r²SCAN run on La4Au3Ga intermetallic (#25) finished: interband ε2 (0.5 eV) = 70, interband ε2 (0.75 eV) = 49, interband ε2 (1 eV) = 39, interband ε2 (1.25 eV) = 27, interband ε2 (1.5 eV) = 20, interband ε2 (2 eV) = 15
r²SCAN run on RuIr5 intermetallic (#123) finished: interband ε2 (3 eV) = 20, interband ε2 (5 eV) = 6.6